DFT results

polar o-phase (Pca21) ZrO2 (010) film with 2 layers of metal ions and vacuum on both sides, polar axis ∥ c, adsorbate-free by r2SCAN+rVV10 (remark: not checked against measurements) => energy of the parent bulk crystal relative to the bulk monoclinic (P21/c) phase 34.8 meV per cation
bond-breaking attack of water aided by F⁻ on the Si–Si bond of the Si model cluster Si(SiH3)F2-SiH3 in aqueous solution, 1 M etchant, 3 more waters treated explicitly, associative channel, distinct from the lowest-lying path found by ωB97M-V/C-PCM//B3LYP-D4 (remark: this method missed its lab check) => Gibbs energy of activation at 25 °C taken as the largest increase from the reactants or any preceding minimum 63.0 kJ/mol
CaPtSi (Pnma), r2SCAN structure, axes b < a < c by HSE06 + Boltzmann transport with a constant mean free path (remark: not checked against measurements) => three-axis-averaged transverse orbital Δρ/ρ(0) at Bℓ = 100 T nm (ℓ the mean free path) 1.7 %, three-axis-averaged transverse orbital Δρ/ρ(0) at Bℓ = 1000 T nm (ℓ the mean free path) 37 %, orbital LMR at B × MFP = 100 T nm (mean of three axes) 0.76 %, orbital LMR at B × MFP = 1000 T nm (mean of three axes) 17 %
GaN(10-10) surface without adsorbates, neutral Si atom on Ga's site, periodic surface cell, 1.32 nm² by RPBE//r2SCAN+rVV10 (remark: r2SCAN+rVV10 missed its lab check; the reference has a trapped carrier, so it depends on that one's depth) => total-energy difference E_surface layer − E_6th layer -0.13 eV, segregation energy from the sixth atomic layer to the second atomic layer, negative if favourable -1.07 eV, 6th-to-3rd-layer segregation energy, negative when segregation is favoured -0.23 eV, E_seg(6→4), negative = favourable -0.31 eV
formation of [Au(C3H4N2)(OH)(H2O)2]²⁺ from [Au(H2O)4]³⁺ and C3H3N2⁻ in aqueous solution with release of H2O, ligand, in any protonation state: pyrazole by r2SCAN-D4/SMD//B3LYP-D4 with 12 explicit outer waters (remark: the same calculation in ωB97M-V/SMD missed its lab check; the method's mean absolute error on like measurements is 1.9 log units) => log10 of the association constant at 25 °C 24.0
clean anatase TiO2(101) surface, surface Ti atom (bonded to 5 O, and to Cl of the adsorbate; 0.8 Å below the adsorbate-free surface's top heavy atom) beside the adsorbed product of the step MoO2Cl2 → MoO2Cl* + Cl*, adsorbed at a surface density of 0.86 × 10¹⁴ per cm² by r2SCAN+rVV10 (remark: the product may have lower forms) => Ti-O bond length (min) 1.80 Å, length of the longest titanium–oxygen bond 2.07 Å, substrate–adsorbate bond distance d(Ti–Cl) 2.88 Å
pair of neutral He and Cl atoms in vacuum, lowest electronic state obtained, classical binary collision, repulsive part of the potential only, energy in the centre-of-mass frame by scalar-relativistic ωB97M-V (remark: not checked against measurements) => diffusion cross-section Q⁽¹⁾ at E = 100 eV 1.12 Å², diffusion cross-section Q⁽¹⁾ at E = 300 eV 0.536 Å², diffusion cross-section Q⁽¹⁾ at E = 1000 eV 0.178 Å², diffusion cross-section Q⁽¹⁾ at E = 3000 eV 0.0514 Å²
substitutional Sn on the W site in amorphous W4N, site average by RPBE on r2SCAN geometries (remark: not checked against measurements; a learned potential made the glass; only 2 sites gave a value; sites were chosen for an easy hop of the host's atom) => attractive interaction energy with a neighbouring W vacancy (negative if repulsive) 0.88 eV
alpha-alumina, carbon–carbon defect pair (C_O–C_O), C1 geometry, q = +2 by PBEsol at r2SCAN's lattice => C–C bond length at the defect 1.264 Å
reduced-density amorphous InGaZnO4 (ρ = 5.53 g cm⁻³), O atom (neighbours Ga at 1.83 Å (which has 4 O), Ga at 1.92 Å (4 O), In at 2.06 Å (5 O); 1.38 Å from the defect) at an O vacancy (charge +2; the missing O was bonded to 1 In, 2 Ga and 1 Zn; nearest metals Ga at 2.1 Å, Ga at 2.2 Å, In at 2.5 Å, Zn at 2.8 Å and Ga at 3.7 Å) by r²SCAN (remark: such values missed their lab check; a learned potential made the glass) => ¹⁷O QCC (C_Q) 4.65 MHz, ηQ 0.17
bare C54-TiSi2(001), reaction [C2H3O2]* + Ru(tmm)(CO)3 → [C2H3O2]Ru(tmm)(CO)2* + CO (Ru(tmm)(CO)3 = tricarbonyl(trimethylenemethane)ruthenium) at a full inhibitor layer of acetic acid (bound by AcOH → C2H3O2* + H*; 3.2 per nm²), less one molecule per cell,, 1.57 nm² cell by r2SCAN+rVV10 (remark: not checked against measurements; an unconfirmed saddle; the slab has a lower form) => apparent barrier (transition state vs. separated reactants) 0.43 eV, activation energy Ea referenced to the adsorbed state 1.15 eV
bare RuAl (110) substrate, surface Ru atom (bonded to 6 Al and 4 Ru, and to N and Hf of the adsorbate; 0.2 Å above the adsorbate-free surface's top heavy atom) beside intact adsorbed HfCp(NMe2)3, adsorbed at a surface density of 1.00 × 10¹⁴ per cm² by r2SCAN on r2SCAN+rVV10 geometries (remark: partly dissociated, with a bond stretched by over 18%; at best metastable, as a reacted form is lower) => ground-state Bader charge of Ru -1.60 e, net Bader charge of the core-ionized ruthenium atom, core-hole charge included -1.46 e